Computed values

DFT-LDA predicts that WMoO6 (Pm) has a computed band gap of 1.43 eV.

r2SCAN meta-GGA gives Ta2RuPt (0 0 1) (C2/m) (thickness t = 9.7 Å) a surface energy of 2.32 J/m2.

r2SCAN meta-GGA predicts that Al_Sn in ZrSnS2Se2 (Cc) (site fraction 1/4) has a substitution energy of -0.70 eV.

HSE06 hybrid DFT gives Te substituting for Sb in K2Li4AsSb (Pmm2) (1 in 4) a computed widest gap near the Fermi level of 1.151 eV and a computed gap between filled and empty levels of 0.000 eV.

HSE06 hybrid DFT gives Rb2CaZn2Se4 (C2/m) an electron effective mass of 0.23 m_e.

MACE-MPA-0 (machine-learned potential) gives Ca3PdZn8 (C2/m) a lowest optical phonon at the zone centre (negative if imaginary) of 67.60 cm⁻¹.

DFT (PBEsol) predicts that Hf_Zr (3-fold site) in Zr3GeN2 (P63/mmc) (site fraction 1/18) has a substitution energy of 0.17 eV.

DFT (PBEsol) gives Au2Zn3 (Fdd2) a formation energy of -0.18 eV/atom.

r2SCAN meta-GGA gives TaMnCo2 (Fm-3m) a lattice constant a of 5.949 Å.

r2SCAN+rVV10 predicts that LaY5Al4 (1 1 0) (P4/mmm) (thickness t = 10.0 Å) has a work function of 3.33 eV.

LAK gives neutral Nb_Fe in Nb4FeP (P4/mcc) (supercell size: 24 atoms, reference: pure elements) (remark: doubtful: it includes the strain energy of another functional's geometry) a formation energy of 2.09 eV.

G0W0+BSE predicts that SrIn2O4 (P21/m) has a reflectance at 589 nm of 11.08 % and a refractive index at 589 nm of 1.998.